| Formula | Symmetry | Case | Functional | Remark | Result |
|---|---|---|---|---|---|
| H₂* → 2 H* on silicon-terminated NiSi₂(111) precovered with 13.0 silicon atoms per square nanometre | - | periodic surface cell of 1.15 square nanometres | optB88-vdW//rev-vdW-DF2 | the same calculation in rev-vdW-DF2 missed its lab check on clean surfaces' barriers; the surface itself rearranges; it binds differently on the clean surface | difference in gas-referenced transition-state energy between the covered and clean surfaces (covered − clean) -0.29 eV |
| amorphous phase of In-Ga-Zn-O with 2:3:1 cation stoichiometry | - | Zn atom (neighbours O at 1.96, 2.06, 2.12 and 2.22 Å; H at 1.73 Å; nearest metal In at 2.87 Å; 1.73 Å from the defect) at an O vacancy with one H 2.3 Å away (charge 0; as H on metal; the missing O was bonded to 2 In and 1 Ga; the metals nearest to the vacant site are Ga at 1.6 Å, In at 1.9 Å, In at 3.3 Å, In at 3.4 Å and Ga at 3.6 Å) | LAK on r2SCAN geometries | a learned potential made the glass; this form is never the stable one in HSE06 | site-projected s spin magnetisation (PAW sphere) 0.002 electrons; p-electron spin moment of the atom within its PAW sphere 0.002 electrons; spin-up minus spin-down d occupation in the atom's PAW sphere 0.002 electrons |
| amorphous phase of In-Ga-Zn-O with 1:4:1 cation stoichiometry | - | O atom (bonded to 1 In and 2 Ga; 3.43 Å from the defect) at an O vacancy holding one H (charge -1; as H on metal; the missing O was bonded to 2 Ga and 1 Zn; nearest metals Ga at 1.5 Å, Ga at 1.5 Å, Zn at 2.1 Å, Zn at 3.5 Å and Zn at 3.6 Å) | HSE06 on r2SCAN geometries | such values missed their lab check; a learned potential made the glass; metals trap two of the electrons, and in HSE06 such forms are almost never as stable as charge +1 | ¹⁷O C_Q 5.17 MHz |
| a free-standing (0001) film of 6 cation layers cut from wurtzite (P63mc) GaN | - | 2×2 cell, with 1 × (Cl⁻ added on the positive face and H⁺ added on the negative face) per 35 Å² cell | r2SCAN on r2SCAN+rVV10 geometries | not checked against measurements; unsure, as the film's gap is nearly or fully closed in r2SCAN+rVV10; without spin, though a triplet is lower in r2SCAN+rVV10; it may have no barrier to the lower form; sensitive to the arrangement of H; only metastable | E_vac at the face with positive polarisation charge referenced to E_vac at the face with negative polarisation charge -0.91 eV |
| A-type lanthanum oxide | - | Ti atom occupying a La lattice site, spin-polarized, total moment 0 μB at charge state +1 and 1 μB at charge state 0 | HSE06 | - | generalised configuration coordinate offset ΔQ between the +1 and 0 charge states 2.69 amu^½ Å; maximum ionic displacement between the +1 and 0 charge states 0.16 angstrom |
| reconstructed clean m-HfO₂(001) surface, subsequently with O exchanged for 2 F (8.5 per nm²) | - | recoil ejection of HfF5 from the surface, kick along the outward surface normal applied to HfF₅ as a unit, bridging ligands included, 1 Hf-O, 1 Hf-F and 5 F-Hf surface bonds, Hf 1.57 Å beneath the topmost atom, 1.06 nm² supercell, T = 0 K | PBEsol on r2SCAN geometries | not checked against measurements | frozen-geometry removal energy E_rem of neutral HfF₅ 13.06 eV |
| zinc-blende gallium arsenide | #216 | As vacancy defect next to a N atom occupying an As lattice site, total spin moment of 1 μB in the 0 charge state and 0 μB in the -1 charge state, with a metastable structure in the 0 charge state | HSE06 | one charge is never the lowest (negative U); such values missed their lab check | reorganization energy in charge state -1, from the optimized geometry of charge state 0 0.58 eV |
| DB_As (back bonds to two Ga and one In) near the interface of Al₂O₃ with (110)-oriented In₀.₅Ga₀.₅As | - | 1.0 Å into the In0.5Ga0.5As from interface 1, the upper (110) face of In0.5Ga0.5As against Al2O3, total charge +1, reaction: As-H + H on an anion → bare As + H2 | r2SCAN | one path at one site in one model; the atom ends bonded to another, not bare; may include a change elsewhere in the stack; only H's modes are counted; not checked against measurements | ZPE(TS) − ZPE(initial state), H isotope -0.153 eV; ΔZPE of the forward barrier for D -0.109 eV; ΔE_ZPE,rev (H) -0.054 eV; zero-point correction to the reverse barrier with deuterium -0.038 eV; ZPE(final state) − ZPE(initial state), H isotope -0.100 eV; ZPE correction to ΔE_rxn with D in place of H -0.071 eV |
| amorphous oxide of Ga and Zn in the atomic ratio 1:5 | - | Zn atom (bonded to 4 O at 1.91 to 2.00 Å), no defects, quench #3 | HSE06 on r2SCAN geometries | such values missed their lab check; a learned potential made the glass | nuclear quadrupole coupling constant C_Q of ⁶⁷Zn 24.4 MHz |
| am-In₂O₃ | - | O atom (neighbours In at 2.13 Å (which has 5 O), In at 2.13 Å (5 O), In at 2.26 Å (6 O), In at 2.27 Å (6 O)), pristine, quenched model 5, 1 eV broadening, energies calibrated against the measured ZnO peak | r2SCAN with half a core hole | not checked against measurements; a learned potential made the glass | σ_peak (O K-edge absorption, 1st of 2 peaks) 1.32 Mb; O K-edge XAS intensity at the top of peak 2 of 2 (as a cross section) 0.89 Mb |
| β-Ga2O3 | C2/m | F on O's site next to Fe on Ga's site, charge 0, spin 2, on the O site with 3 Ga at a mean 1.91 Å and the Ga site with 6 O at a mean 2.00 Å, about C1 symmetry, nucleus: O with 3 Ga at 1.86 to 2.01 Å and 1 Fe at 2.19 Å, 2.19 Å from the atom with the most spin, mean of 2 alike | r2SCAN on HSE06 geometries | the sign means little, as η is near 1 | ¹⁷O nuclear quadrupole coupling e²Qq/h -3.00 MHz |
| solid tungsten formation via WF₆(g) + 3/2 N₂H₄(g) → W(s) + 3/2 N₂(g) + 6 HF(g) | - | - | RPBE//rev-vdW-DF2 | this method missed its lab check, putting depositions too far uphill | reaction energy (electronic) 1.88 eV; thermodynamic driving force as ΔG of reaction at 200 °C, each gas at 1 bar -1.83 eV; thermodynamic driving force as ΔG of reaction at 300 °C, each gas at 1 bar -2.53 eV; thermodynamic driving force as ΔG of reaction at 400 °C, each gas at 1 bar -3.23 eV |
| N dangling bond backed by two Si and one Ga, with the N replaced by Se, near the Si₃N₄/polar Al₀.₂₅Ga₀.₇₅N interfaces | - | 1.4 Å into amorphous Si₃N₄ from interface 1 (metal-polar Al₀.₂₅Ga₀.₇₅N(0001)/Si₃N₄) | r2SCAN | one site in one model; shallow levels aren't counted; the carrier is trapped on other atoms nearby | q(EF = E_VBM), Al₀.₂₅Ga₀.₇₅N 1 e; stable defect charge state at EF = EC of Al₀.₂₅Ga₀.₇₅N 0.00 e |
| Cl on O's site in amorphous In-Ga-Zn oxide (In:Ga:Zn = 4:2:3) | - | at an O site originally bonded to In at 2.10 Å, In at 2.11 Å, In at 2.18 Å, Fermi level at the conduction band minimum, against ½Cl2 and ½O2 | HSE06 | a learned potential made the glass; not checked against measurements; one site in one model; may include the glass's own relaxation | defect formation energy, q = -1 2.69 eV |
| fluorinated wurtzite ZnO(10-10), with 11.9 F per nm² | - | ligand transfer F* + BI3 → I* + BFI2, which hands I to a top Zn atom (originally bonded to 4 F and 1 O), 1.34 nm² cell | ωB97M-V//r2SCAN+rVV10 | r2SCAN+rVV10 missed its lab check on barriers; a higher saddle may lie on the way; the surface is metastable, as it has a lower form | intrinsic barrier from the adsorbed state 0.12 eV; transition-state energy relative to the separated reactants -1.36 eV; activation energy of the reverse reaction, measured from the adsorbed products 0.27 eV |
| boundary diffusion of Ga in hcp Ru along the (10-11)[1-210] symmetric tilt boundary | - | - | RPBE | the same calculation in r2SCAN missed its lab check | total activation energy for diffusion along [1-210] 3.52 eV; total activation energy for diffusion along [10-1-2] 4.15 eV; activation energy in the easiest direction minus the bulk value -0.83 eV; activation enthalpy of s·δ·Dgb relative to volume diffusion, lowest-energy direction -1.35 eV |
| anatase polymorph of TiO₂ with 1 O-site vacancy and substitution of 2 Ti by In per 24 formula units | - | energetically preferred among sampled configurations, mechanically free | HSE06 on r2SCAN+rVV10 geometries | the same calculation in r2SCAN+rVV10 missed its lab check; the rutile cell can't hold a distortion that may lower it; these methods wrongly put other TiO2 phases below rutile | total-energy difference (this phase minus rutile) -72.5 meV per formula unit |
| hydroxylated anatase TiO₂(001) at a terminal OH coverage of 4.7 nm⁻² | - | N atom (in C10H31N5Ta; bonded to 2 C and Ta; one of 4 alike) of reacted Ta(NMe2)5 (turned into C10H31N5Ta (with H from the slab, on O)), adsorbate coverage of 0.78 per nm² | r2SCAN+rVV10 | the real surface's full reconstruction is left out; other products may be lower | bond distance R(N–C) 1.45 angstrom; bond distance R(N–Ta) 2.02 angstrom; height above the topmost non-hydrogen atom of the adsorbate-free surface 4.5 angstrom |
| Si(100)-(2×1) with every dimer capped by one NH₂ and one H, the NH₂ groups aligned on one side of the row | - | surface N atom (bonded to 2 H and Si, and to Al of the adsorbate; donating an H bond to N; level with the adsorbate-free surface's top heavy atom) beside intact adsorbed AlMe2(OiPr), adsorbate coverage of 0.85 per nm² | r2SCAN on r2SCAN+rVV10 geometries | - | ground-state q_Bader(N) -1.71 e; Bader charge on N in the core-hole state, including the charge of the hole -1.48 e |
| initially bare Ge(100), with buckled dimers (p(2×2)), then modified (added Br: 1.6 per nm²) | - | recoil ejection of GeBr from the surface, kick along the outward normal to the group GeBr as a whole, which has 3 Ge-Ge bonds to the surface and whose Ge lies 2.18 Å below the highest atom, 1.28 nm² cell at 0 K, one trajectory after a recoil of 6.775 eV | r2SCAN molecular dynamics | - | potential energy gained by the system at time 214.81 fs 5.10 eV; potential energy gained by the system at time 286.25 fs 5.13 eV |
| clean RuAl(110) surface | - | C atom (bonded to H, 2 C and Pt, and to Al of the surface) of intact adsorbed Pt(MeCp)Me3, adsorbate coverage of 1.00 per nm² | RPBE ΔSCF on r2SCAN+rVV10 geometries | its lab check passed, but had no case like this; partly dissociated, with a bond stretched by over 18%; at best metastable, as a reacted form is lower | C 1s core-level binding energy relative to EF (calibrated against one experimental peak) 283.73 eV |
| HF₂⁻-mediated Si–N bond breaking in the SiF₃-NHSi(NH₂)₃ cluster model of silicon nitride in water | - | with 3 extra explicit water molecules and 1 M etchant, via an associative route | ωB97M-V/C-PCM//B3LYP-D4 | this method missed its lab check | relative Gibbs energy of intermediate 3 (adduct, 25 °C, separated reactants = 0) -73.2 kJ/mol; TS4 Gibbs energy ΔG referenced to the separate reactants at 25 °C (Si–N bond rupture) -36.4 kJ/mol; ΔG(separated reactants → product complex) at 25 °C -74.5 kJ/mol |
| amorphous In-Ga oxide (In:Ga = 1:1) | - | In atom (neighbours O at 2.04, 2.07 and 2.20 Å; nearest metal Ga at 3.03 Å; 1.58 Å from the defect) with the most spin in its sphere at an O vacancy with one H 3.2 Å away (charge 0; as H on metal; the missing O was bonded to 1 In and 2 Ga; the metals nearest to the vacant site are In at 1.6 Å, Ga at 2.0 Å, Ga at 2.7 Å, Ga at 3.5 Å and In at 3.7 Å) | LAK on r2SCAN geometries | not checked against measurements; a learned potential made the glass; the isotropic part lacks core polarization; this form is never the stable one in HSE06 | isotropic hyperfine interaction with the indium-115 nucleus 5083 MHz; principal value of A(¹¹⁵In) with the smallest magnitude 4965 MHz; ¹¹⁵In hyperfine coupling tensor principal component (intermediate in magnitude) 4968 MHz; ¹¹⁵In hyperfine coupling tensor principal component (largest in magnitude) 5316 MHz |
| alpha-alumina | #167 | Li interstitial, net charge +1 e | PBEsol (partly with r2SCAN force constants) + T-matrix | not checked against measurements; the defect's scattering is probably a little low; a charged defect's resonance can depend on the cell's size | lowest resonance frequency of phonon scattering from scattering phase shifts, sharp and broad resonances alike 11 THz |
| amorphous phase of In-Ga-Zn-O with 4:1:1 cation stoichiometry | - | O atom (bonded to 4 In; 2.88 Å from the defect) at an O vacancy holding two H (charge 0; as two H on metals; the missing O was bonded to 4 In; nearest metals In at 2.1 Å, In at 2.2 Å, In at 2.3 Å, In at 2.4 Å and Ga at 3.2 Å) | r2SCAN | not checked against measurements; a learned potential made the glass; with the core hole its sign may differ | O 1s XPS binding energy shift (initial-state approximation) referenced to the mean of all O sites in the defect-free film 0.25 eV; initial-state chemical shift of the O 1s XPS binding energy from the same atom's defect-free value 0.15 eV |
| BN | F-43m | Mg on B's site next to interstitial H, charge 0, nearly C3v symmetry, local vibrational mode: the only one, mainly a stretch of N-H | r2SCAN | - | harmonic wavenumber ν̃ 3617 cm^-1; harmonic frequency with the defect's H replaced by D 2639 cm^-1; harmonic frequency ω with nitrogen-15 substituted for one nitrogen-14 atom at a distance of 0.99 Å from the defect's hydrogen 3610 cm^-1 |
| the gas-phase abstraction Cu(hfac)(vtms) + CH3 → Cu(Si(CH2)(CH3)2(CHCH2))(hfac) + CH4 | - | hfac: hexafluoroacetylacetonate, vtms: vinyltrimethylsilane, SiC5H12 | PW6B95-D3(BJ)//ωB97X-D3(BJ) | the same calculation in ωB97M-V missed its lab check on transition metals' reaction enthalpies | ΔH_rxn at 298 K -23.3 kJ/mol |
| amorphous phase of In-Ga-Zn-O with 1:3:6 cation stoichiometry | - | Ga atom (bonded to 4 O at 1.84 to 1.89 Å), no defects, quench #7 | r2SCAN | such values missed their lab check; a learned potential made the glass | ⁷¹Ga C_Q 16.8 MHz; electric field gradient asymmetry parameter 0.51 |
| extra iron atom in CH₂-bridged organosilicate glass (SiCOH) with a CH₂ bridge fraction of 0.25 | - | defect charge +2, energetically preferred site of each cell, arithmetic mean over cells | r2SCAN | this method missed its lab check; the glass is a bond-switching model | d_min(Fe–X), X = any neighbouring atom 2.00 angstrom |
| Zn vacancy near the interface of amorphous Al2O3 on ZnO(11-20) | - | within ZnO, 2.3 Å from interface no. 1 | r2SCAN | one site in one model; one charge is only metastable; the defect moves or rebonds away from this site; the same calculation in HSE06 missed its lab check | +2/+1 CTL relative to the ZnO VBM -0.38 eV |
| copper (Cu) | #225 | cleavage fracture on a (111) plane decorated with Ag_Cu substitutional defects, Γ_Ag = 2.01 nm⁻² (1 per 9 primitive 2D cells), cell charge q = 0, cleaved between atomic planes spaced by 2.06 Å | r2SCAN | - | traction at a rigid opening displacement of 0.25 Å 17.7 GPa; traction at a rigid opening displacement of 0.45 Å 21.1 GPa; traction at a rigid opening displacement of 0.65 Å 20.2 GPa; traction at a rigid opening displacement of 0.9 Å 16.8 GPa; traction at a rigid opening displacement of 1.4 Å 10.1 GPa; traction at a rigid opening displacement of 2.2 Å 3.87 GPa |
| α-quartz SiO₂(0001) with 9.7 geminal silanols per nm² after 6.3 OH per nm² were exchanged for Cl | - | one impact of a neutral 50 eV Ar atom, θ = 0°, aim point 0.1 Å from the topmost Si atom, impact parameters 1.97 Å to Cl at 2.7 Å above the top and 1.32 Å to H at 1.7 Å above the top, T = 0 K | r2SCAN molecular dynamics | one trajectory, not a mean | largest depth attained by Ar along the inward normal from the uppermost host atom (negative above it) 0.03 angstrom; distance of closest approach between the projectile and any Cl atom 1.65 angstrom; distance of closest approach between the projectile and any H atom 1.87 angstrom; distance of closest approach between the projectile and any O atom 1.89 angstrom; distance of closest approach between the projectile and any Si atom 1.53 angstrom |